With r2SCAN, we obtain for BiSbMnFeO6 (space group R3, #146) (remark: doubtful: it includes the strain energy of another functional's geometry) a ΔH_mix relative to Bi2MnFeO6 (R3) and Sb2MnFeO6 (R3) of 3.093 meV atom⁻¹.